Simulation summary

compound; symmetry; functional; remark; conduction-band effective mass [m_0]
PbBi2SnO6; R3; HSE06 hybrid DFT; doubtful; 0.89
Rb₂TeS₂; Cmc2₁; DFT-LDA; -; 0.59
magnesium mercury oxide (Mg₄HgO₅); C2/m; DFT (PBEsol); -; 0.29
rubidium gold iodide (Rb₃AuI₂); I4/mmm; WC; -; 0.60